Simulation summary

At the RPBE level, ordered Ni2Ge0.25Si0.75 in Pm (remark: doubtful: it includes the strain energy of another functional's geometry) shows an enthalpy of formation of -0.4 eV per atom. At the r2SCAN+rVV10 level, CoCu in P-6m2 shows an enthalpy of formation of 0.1 eV per atom.